crystal & symmetry & case & theory & result \\
\hline
Mg₂MnAu₃Sb₃ & Imm2 & temperature: 300 & Boltzmann equation in PET-OMat, on a structure that the potential relaxed and DFT didn't & average fractional linewidth Γ/ω at T = 300 K from the phonon BTE with an ML potential 2.87 %; MLIP-BTE fraction of phonon thermal conductivity arising from intermode tunneling at 300 K 5.78 %; Γ_4ph/Γ_total of heat-carrying modes (300 K, BTE, ML potential) 21.7 %; phonon MFP at 50% of cumulative κL at 300 K from the Boltzmann transport equation with an MLIP 34.5 nm \\
Ag₃CuZnBeSi₂Se₇S & P1 & - & HSE06 & calculated minimum direct band gap 2.26 eV \\
Ti₂Nb₄O & C2/m & spin-orbit: if heavy & r2SCAN & ω_log (r2SCAN, with any SOC correction) 14.6 meV; r2SCAN London penetration depth λL in the clean limit, including any SOC correction 52 nm; clean-limit coherence length 24 nm; relative width of the superconducting gap distribution on the Fermi surface in r2SCAN, with any spin-orbit coupling correction 26 %; λ⟨ω²⟩ (r2SCAN, with any SOC correction) 447 meV² \\
TlInS2 & C2/c & - & r2SCAN+rVV10 & magnetic moment per atom 0.00 μB per atom \\
RbNa2Bi & Fm-3m & - & r2SCAN+rVV10 & fraction of the positive contribution to thermal expansion canceled by modes with negative Grüneisen parameters at 300 K (r2SCAN) 0.00 %; adiabatic temperature rise per unit pressure at 300 K from dispersion-corrected r2SCAN 25.7 K/GPa \\
ZnBiAs & P4₁2₁2 & - & r2SCAN & bulk modulus B0 45 GPa \\
IrAlSi₆ & R-3m & - & r2SCAN & E_form -0.19 eV atom⁻¹ \\
SrSnF₄ & P4/nmm & - & r2SCAN & magnetic moment per atom 0.00 μB per atom \\